iron monoantimonide in No. 194, antiferromagnetic order between adjacent (0001) planes by DFT (r2SCAN) → magnetic moment per atom 0.00 μB per atom
MnNiTi2O6 in No. 146, +3.38% shear deformation between [11-20] and [0001] by DFT (PBEsol) → magnetic moment per atom 0.30 μB per atom
Li2FeO2 in P-3m1 by revTPSS → magnetic moment per atom 0.80 μB per atom
ZrVN2 in P4/mmm by DFT (r2SCAN) (remark: doubtful) → magnetic moment per atom 0.51 μB per atom
Cs2MnSe2 in No. 72 by TASK → magnetic moment per atom 1.00 μB per atom
CsCl-type GdCd, using the GdMg cell parameters by DFT (PBEsol) → magnetic moment per atom 3.78 μB per atom
Sr2TiCoO6 in No. 123, +3% axial strain in the [001] direction by DFT (PBEsol) (remark: doubtful: the k-mesh, or the interpolation on it, may be too coarse) → magnetic moment per atom 0.17 μB per atom
Cr4AlSnC2 in P-6m2, -2.4% biaxial strain in the (0001) plane by revTPSS → magnetic moment per atom 0.09 μB per atom
D03-ordered triiron aluminide by AM05 → magnetic moment per atom 1.46 μB per atom [experiment: saturation moment per atom = 1.3 μB]
cubic double perovskite strontium nickel tungstate, -0.8% (111) biaxial strain by DFT (PBEsol) → magnetic moment per atom 0.20 μB per atom
VSn3S4Se4 in No. 164, ε = -3% along [1-100], all other strain components zero by PBE+D3(BJ) → magnetic moment per atom 0.09 μB per atom
MoAl2 in No. 225 by DFT-LDA (remark: doubtful) → magnetic moment per atom 0.00 μB per atom